{"compound": "bare (001)-oriented monoclinic HfO₂, reconstructed", "system": "recoil ejection of O from the surface, O knocked outward at 0° to the surface normal, starting 1.59 Å below the highest atom, 3 O-Hf bonds to the substrate, 1.06 nm² supercell at 0 K", "method": "PBEsol on r²SCAN geometries", "remark": "not checked against measurements", "ΔE for removal of neutral O to infinity (all atoms frozen) [eV]": 10.10}
{"compound": "H-passivated Si(110) (initially one H per top-layer Si) with HF added at a coverage of 0.8 nm⁻²", "system": "recoil ejection of F from the surface, outermost F atom with 1 F-Si bond to the surface, recoil along the outward surface normal, 1.25 nm² cell, 0 K", "method": "HSE06 on r²SCAN geometries", "remark": "the same calculation in r2SCAN missed its lab check on differences between elements' cohesive energies", "ΔE for removal of neutral F to infinity (all atoms frozen) [eV]": 5.96}
{"compound": "MgO(100) with 2 F substituted for each O at 8.5 per nm², from the bare surface", "system": "recoil ejection of MgF from the surface, kick along the outward normal to the group MgF as a whole with ligands that it shared with its neighbours, which has 3 Mg-F, 1 Mg-O and 1 F-Mg bonds to the surface and whose Mg is outermost, 1.41 nm² cell at 0 K", "method": "r2SCAN", "remark": "not checked against measurements", "energy to remove a neutral MgF fragment to infinity without any relaxation [eV]": 10.10}
{"compound": "initially bare cubic TaN(100), then modified (added O: 2.6 per nm²)", "system": "recoil ejection of O from the surface, outermost O atom with 1 O-Ta bond to the surface, recoil along the outward surface normal, 0.77 nm² cell, 0 K", "method": "r²SCAN+rVV10 on r²SCAN geometries", "remark": "not checked against measurements; may be of another electronic state than r2SCAN's; r2SCAN probably overstates the slab's magnetism", "ΔE for removal of neutral O to infinity (all atoms frozen) [eV]": 8.68}
{"compound": "TiN(100) with 3 F substituted for each N at 2.8 per nm², from the bare surface", "system": "recoil ejection of TiF4 from the surface, outward kick normal to the surface on all of TiF₄ including shared ligands, 1 Ti-N and 4 F-Ti bonds to the surface, Ti 0.20 Å below the highest atom, A = 0.71 nm², T = 0 K", "method": "r²SCAN+rVV10 on r²SCAN geometries", "remark": "not checked against measurements", "energy to remove a neutral TiF₄ fragment to infinity without any relaxation [eV]": 8.61}
{"compound": "F-modified Mo(110) (1.2 F nm⁻² added to the bare surface)", "system": "recoil ejection of F from the surface, outward normal impulse on an outermost fluorine atom bound to the surface via 3 molybdenum neighbors, 0.84 nm² simulation cell at 0 K", "method": "r²SCAN+rVV10 on r²SCAN geometries", "remark": "the same calculation in r2SCAN missed its lab check on differences between elements' cohesive energies", "ΔE for removal of neutral F to infinity (all atoms frozen) [eV]": 5.29}
{"compound": "free-standing single-layer hexagonal BN", "system": "recoil ejection of N from the surface, recoil of the topmost N atom (3 N-B bonds to the surface) at 50° to the outward normal, random open azimuth, 4.06 nm² supercell at 0 K", "method": "PBEsol on r²SCAN geometries", "remark": "not checked against measurements", "ΔE for removal of neutral N to infinity (all atoms frozen) [eV]": 13.56}
{"compound": "initially bare α-Al2O3(0001), then modified (O replaced by 2 Cl: 2.9 per nm²)", "system": "recoil ejection of Cl from the surface, kick along the outward normal to the Cl atom, which has 2 Cl-Al bonds to the surface and lies 0.24 Å below the highest atom, 1.37 nm² cell at 0 K", "method": "RPBE on r²SCAN geometries", "remark": "not checked against measurements", "ΔE for removal of neutral Cl to infinity (all atoms frozen) [eV]": 5.19}
{"compound": "clean InP(110)", "system": "recoil ejection of P from the surface, 1.47 nm² cell at 0 K, P with 3 P-In bonds to the surface lying 0.01 Å below the highest atom, kick at 50° from the outward normal and a random open azimuth", "method": "r²SCAN+rVV10 on r²SCAN geometries", "remark": "not checked against measurements", "ΔE for removal of neutral P to infinity (all atoms frozen) [eV]": 5.57}
{"compound": "F-doped ML MoS₂, 1.4 nm⁻² of F on S sites", "system": "recoil ejection of F from the surface, F knocked outward at 0° to the surface normal, starting 0.27 Å below the highest atom, 3 F-Mo bonds to the substrate, 1.40 nm² supercell at 0 K", "method": "PBEsol on r²SCAN geometries", "remark": "not checked against measurements", "ΔE for removal of neutral F to infinity (all atoms frozen) [eV]": 4.87}
{"compound": "chlorinated rutile TiO2(110), with 2.6 terminal Cl and 2.6 bridging Cl per nm²", "system": "recoil ejection of Cl from the surface, outermost Cl atom with 1 Cl-Ti bond to the surface, recoil along the outward surface normal, 1.15 nm² cell, 0 K", "method": "RPBE on r²SCAN geometries", "remark": "not checked against measurements", "ΔE for removal of neutral Cl to infinity (all atoms frozen) [eV]": 3.75}
{"compound": "initially bare amorphous InGaZnO₄ surface with O replaced by 2 F (0.9 per nm²)", "system": "recoil ejection of InF from the surface, kick along the outward normal to the group InF as a whole with ligands that it shared with its neighbours, which has 3 In-O and 1 F-Ga bonds to the surface and whose In lies 1.10 Å below the highest atom, 1.16 nm² cell at 0 K", "method": "PBEsol on r²SCAN geometries", "remark": "not checked against measurements; a learned potential made the glass", "energy to remove a neutral InF fragment to infinity without any relaxation [eV]": 7.45}
{"compound": "Cl-modified Ru(0001) (4.0 Cl nm⁻² added to the bare surface)", "system": "recoil ejection of RuCl from the surface, kick along the outward normal to the group fragment of 1 Ru and 1 Cl as a whole with ligands that it shared with its neighbours, which has 9 Ru-Ru and 2 Cl-Ru bonds to the surface and whose Ru lies 1.95 Å below the highest atom, 0.76 nm² cell at 0 K", "method": "RPBE on r²SCAN geometries", "remark": "the same calculation in r2SCAN missed its lab check on differences between elements' cohesive energies", "frozen-atom removal energy (to take neutral fragment of 1 Ru and 1 Cl far away with every atom frozen) [eV]": 7.62}
{"compound": "(100) germanium substrate, originally bare with buckled dimers in a p(2×2) pattern, that has taken up 12.5 × 10¹⁴ F atoms cm⁻²", "system": "recoil ejection of GeF from the surface, outward normal recoil of the whole GeF group, 2 Ge-Ge and 2 Ge-F bonds to the surface, Ge 1.73 Å below the highest atom, 1.28 nm² cell at 0 K", "method": "r²SCAN+rVV10 on r²SCAN geometries", "remark": "the same calculation in r2SCAN missed its lab check on differences between elements' cohesive energies", "energy to remove a neutral GeF fragment to infinity without any relaxation [eV]": 5.37}
{"compound": "F-modified Al(110) (4.4 F nm⁻² added to the bare surface)", "system": "recoil ejection of F from the surface, outermost F atom with 1 F-Al bond to the surface, recoil along the outward surface normal, 0.90 nm² cell, 0 K", "method": "r2SCAN", "remark": "this method missed its lab check on differences between elements' cohesive energies", "ΔE for removal of neutral F to infinity (all atoms frozen) [eV]": 7.05}
{"compound": "fluorinated bixbyite In2O3(111), with 10.1 F per nm²", "system": "recoil ejection of F from the surface, F knocked outward at 0° to the surface normal, starting 0.39 Å below the highest atom, 2 F-In bonds to the substrate, 1.78 nm² supercell at 0 K", "method": "r2SCAN", "remark": "not checked against measurements", "ΔE for removal of neutral F to infinity (all atoms frozen) [eV]": 5.31}
{"compound": "S-modified Cu(111) (4.6 S nm⁻² added to the bare surface)", "system": "recoil ejection of S from the surface, outward normal impulse on an outermost sulfur atom bound to the surface via 3 copper neighbors, 0.66 nm² simulation cell at 0 K", "method": "PBEsol on r²SCAN geometries", "remark": "the same calculation in r2SCAN missed its lab check on differences between elements' cohesive energies", "ΔE for removal of neutral S to infinity (all atoms frozen) [eV]": 4.96}
{"compound": "H-modified W(110) (1.2 H nm⁻² added to the bare surface)", "system": "recoil ejection of WH from the surface, kick along the outward normal to the group WH as a whole with ligands that it shared with its neighbours, which has 10 W-W and 2 H-W bonds to the surface and whose W lies 1.10 Å below the highest atom, 0.85 nm² cell at 0 K", "method": "r²SCAN+rVV10 on r²SCAN geometries", "remark": "the same calculation in r2SCAN missed its lab check on differences between elements' cohesive energies", "energy to remove a neutral WH fragment to infinity without any relaxation [eV]": 11.35}
{"compound": "GaN(0001), with H on three in four of the top Ga atoms", "system": "recoil ejection of H from the surface, outermost H atom with 1 H-Ga bond to the surface, recoil along the outward surface normal, 1.05 nm² cell, 0 K", "method": "PBEsol on r²SCAN geometries", "remark": "not checked against measurements", "ΔE for removal of neutral H to infinity (all atoms frozen) [eV]": 3.52}
{"compound": "reconstructed NH₂- and NH-terminated amorphous Si₃N₄ surface with 6.9 HF/nm² added", "system": "recoil ejection of SiF2 from the surface, SiF₂ with 2 Si-N bonds to the surface given a translational kick straight out along the normal, its Si starting 3.41 Å under the highest atom, in a 1.16 nm² cell at 0 K", "method": "r2SCAN", "remark": "not checked against measurements; a learned potential made the glass", "energy to remove a neutral SiF₂ fragment to infinity without any relaxation [eV]": 8.58}
{"compound": "Si0.5Ge0.5(100)-(2×1), with one H on each dimer atom, then modified (added O: 6.5 per nm²)", "system": "recoil ejection of O from the surface, kick along the outward normal to the O atom, which has 2 O-Si bonds to the surface and lies 1.21 Å below the highest atom, 1.22 nm² cell at 0 K", "method": "PBEsol on r²SCAN geometries", "remark": "not checked against measurements", "ΔE for removal of neutral O to infinity (all atoms frozen) [eV]": 9.27}